Calculated properties

According to HISS, the (110) surface plane of tetragonal Mn1 Nb4 Ta3 (space group P4/mmm, tetragonal) (film 6.8 angstroms in thickness) has a calculated band-gap energy of 0.0 eV.
At the HISS+SOC level, the (100) surface plane of orthorhombic Ag1 P1 Se1 (space group Pnma, orthorhombic) (film 18.4 angstroms in thickness) (remark: doubtful) shows a calculated band-gap energy of 0.3 eV.